Calculations on WNa3Sb3Te2O18 in P3, No. 143 (wavelength: 248, thickness: 2000, diameter: 80, bias: 5, gap: HSE06, bands: semilocal) with a photodiode's simulation (drift-diffusion, with HSE06's gap and AMSET on r²SCAN's bands) yield a photodiode f_3dB of 5.20 GHz, a quantum efficiency η at λ = 248 nm of 100 %, a product of 3 dB bandwidth and QE of 5.20 GHz and a photodiode saturation current density of 342.1 A/cm².
With a photodiode's simulation (drift-diffusion, with HSE06's gap and carriers and r²SCAN's spectrum), we obtain for BaCd2As2 in Pnma (wavelength: 940, thickness: 600, diameter: 5, bias: 1.2, gap: HSE06, bands: hse06) a photodiode f_3dB of 44.44 GHz, a quantum efficiency η at λ = 940 nm of 97 %, a product of 3 dB bandwidth and QE of 43.05 GHz and a photodiode saturation current density of 20411.4 A/cm².
With a photodiode's simulation (drift-diffusion, with HSE06's gap and AMSET on r²SCAN's bands), we obtain for beta-CdP2 in P43212 (remark: for evenly absorbed light, since the calculation absorbs none) a photodiode f_3dB of 3.28 GHz and a photodiode saturation current density of 639.2 A/cm².
With a photodiode's simulation (drift-diffusion, with HSE06's gap and AMSET on r²SCAN's bands), we obtain for tolovkite (IrSbS) in P213, No. 198 (wavelength: 405, thickness: 500, diameter: 20, bias: 1.2, gap: HSE06, bands: semilocal) a photodiode f_3dB of 23.42 GHz, a quantum efficiency η at λ = 405 nm of 100 %, a product of 3 dB bandwidth and QE of 23.42 GHz and a photodiode saturation current density of 5847.5 A/cm².
With a photodiode's simulation (drift-diffusion from r²SCAN+rVV10 and HSE06, with an input set by hand), we obtain for chalcopyrite magnesium germanium diarsenide (wavelength: 670, thickness: 2500, diameter: 30, bias: 5, gap: HSE06, bands: semilocal, hole mobility: 130) (remark: with an input set by hand) a photodiode f_3dB of 23.85 GHz, a quantum efficiency η at λ = 670 nm of 100 %, a product of 3 dB bandwidth and QE of 23.75 GHz and a photodiode saturation current density of 3137.0 A/cm².
Calculations on Al10MgCa4C10 in C2/m, No. 12 (wavelength: 405, thickness: 400, diameter: 20, bias: 0.8, gap: HSE06, bands: semilocal) with a photodiode's simulation (drift-diffusion, with HSE06's gap and AMSET on r²SCAN's bands) yield a photodiode f_3dB of 19.10 GHz, a quantum efficiency η at λ = 405 nm of 97 %, a product of 3 dB bandwidth and QE of 18.49 GHz and a photodiode saturation current density of 6704.4 A/cm².
With a photodiode's simulation (drift-diffusion, with G0W0's gap and AMSET on r²SCAN's bands), we obtain for GaLaGeO5 in Pbam, No. 55 (wavelength: 193, thickness: 1200, diameter: 40, bias: 3, gap: G0W0, bands: semilocal) a photodiode f_3dB of 13.38 GHz, a quantum efficiency η at λ = 193 nm of 100 %, a product of 3 dB bandwidth and QE of 13.38 GHz and a photodiode saturation current density of 2842.2 A/cm².
Calculations on CaP2N4 in P21, No. 4 (wavelength: 193, thickness: 2000, diameter: 80, bias: 5, gap: HSE06, bands: semilocal) with a photodiode's simulation (drift-diffusion, with HSE06's gap and AMSET on r²SCAN's bands) yield a photodiode f_3dB of 0.98 GHz, a quantum efficiency η at λ = 193 nm of 100 %, a product of 3 dB bandwidth and QE of 0.98 GHz and a photodiode saturation current density of 103.0 A/cm².
Calculations on zinc blende cadmium(II) selenide (wavelength: 630, thickness: 500, diameter: 5, bias: 0, gap: HSE06, bands: semilocal) with a photodiode's simulation (drift-diffusion, with HSE06's gap and AMSET on r²SCAN's bands) yield a photodiode f_3dB of 31.71 GHz, a quantum efficiency η at λ = 630 nm of 93 %, a product of 3 dB bandwidth and QE of 29.62 GHz and a photodiode saturation current density of 3657.1 A/cm².
Calculations on SrBa8O9 in I4/mmm, No. 139 (wavelength: 248, thickness: 2000, diameter: 80, bias: 5, gap: HSE06, bands: semilocal) with a photodiode's simulation (drift-diffusion, with HSE06's gap and AMSET on r²SCAN's bands) yield a photodiode f_3dB of 1.63 GHz, a quantum efficiency η at λ = 248 nm of 100 %, a product of 3 dB bandwidth and QE of 1.63 GHz and a photodiode saturation current density of 558.6 A/cm².
Calculations on InTeSe in P21/c, No. 14 with a photodiode's simulation (drift-diffusion, with HSE06's gap and carriers and r²SCAN+rVV10's spectrum) (remark: for evenly absorbed light, since the calculation absorbs none) yield a photodiode f_3dB of 17.05 GHz and a photodiode saturation current density of 10548.3 A/cm².
With a photodiode's simulation (drift-diffusion, with HSE06's gap and AMSET on r²SCAN's bands), we obtain for α-tin(II) selenide (wavelength: 580, thickness: 500, diameter: 5, bias: 0, gap: HSE06, bands: semilocal) a photodiode f_3dB of 19.48 GHz, a quantum efficiency η at λ = 580 nm of 100 %, a product of 3 dB bandwidth and QE of 19.48 GHz and a photodiode saturation current density of 2647.9 A/cm².